First-principles data

Formula, Space group, System, Theory, Remark, Electron affinity (EA) [eV], experiment
SnPbSSe, "R3m, rhombohedral", "(11-20) slab, thickness t = 4.2 Å", HSE06@PBE, -, 3.2, -
titania-II, -, "(010) slab, thickness t = 8.2 Å", DFT-PBE, -, 4.5, TiO2 (phase not stated): electron affinity = 3.9 eV
WS2, -, sheet, DFT-PBE, -, 3.7, -
Ge2SSe, Cm, "(010) surface, 3.8 Å film", DFT-PBEsol, -, 4.0, -
TiZrHf2N4Br4, "Fmm2, orthorhombic", "ultrathin sheet, 1L", HSEsol, doubtful, 4.6, -
CuGaSSe, Cc, "(010) surface, 7.7 Å film", DFT-PBEsol, -, 4.1, -
α-quartz GeO2, P3121, "(0001) surface, 5.8 Å film", DFT-PBE, -, 6.3, -
TiHfS2Se2, "P2/m, monoclinic", "ultrathin sheet, 2-layer slab", r2SCAN+D3(BJ), -, 5.5, -
MgCd2S3, "P3m1, trigonal", "(11-20) slab, thickness t = 8.2 Å", TPSS, -, 3.8, -
GaIn3SeS3, -, ultrathin sheet, DFT-PBEsol, doubtful, 4.4, -
tetragonal gamma-lithium aluminum oxide, -, "(001) slab, thickness t = 9.4 Å", hybrid DFT (HSE06), -, 2.0, -
zincblende tin carbide, -, "(110) slab, 7.1 Å thick hydrogen-passivated film", HSE06@PBE, -, 2.1, -